[r²SCAN+rVV10] tetragonal Ba2CaWO6 (112)/cubic BaSnO3 (110) junction, fit 3: ideal work of separation (W_sep) = 2.98 J/m2, shortest interfacial contact distance = 1.99 Å, interface dipole Δ = -0.709 eV
[r²SCAN+rVV10] bct In (110)/hexagonal Cr2AlC (0001) junction, fit 2: ideal work of separation (W_sep) = 2.99 J/m2, shortest interfacial contact distance = 2.71 Å, ΔΦ (In relative to Cr2AlC) = -0.562 eV
[r²SCAN+rVV10] P21/m HfSe3(001) on Pnma Sn2S3(101): ideal work of separation (W_sep) = 0.150 J/m2, shortest interfacial contact distance = 3.61 Å, interface dipole Δ = -0.0740 eV
[r²SCAN+rVV10] bcc Cr (100)/cubic AlP (110) junction (remark: this method failed a lab check: work of separation): ideal work of separation (W_sep) = 2.10 J/m2
[r²SCAN+rVV10] Cmcm HfGe2(010) on P63/mmc Zn(0001): ideal work of separation (W_sep) = 1.96 J/m2, shortest interfacial contact distance = 2.59 Å, ΔΦ (HfGe2 relative to Zn) = -0.469 eV
[r²SCAN+rVV10] rhombohedral SrCN2 (11-20)/cubic GaSb (110) junction: ideal work of separation (W_sep) = 0.643 J/m2, shortest interfacial contact distance = 2.04 Å, interface dipole Δ = -2.33 eV
[r²SCAN+rVV10] hexagonal Co (0001)/hexagonal WS2 (0001) junction (remark: this method failed a lab check: work of separation): ideal work of separation (W_sep) = 0.949 J/m2
[r²SCAN+rVV10] Pnma LaLuO3(001) on R-3m NaYS2(10-14): ideal work of separation (W_sep) = 0.844 J/m2, shortest interfacial contact distance = 2.20 Å, interface dipole Δ = -0.369 eV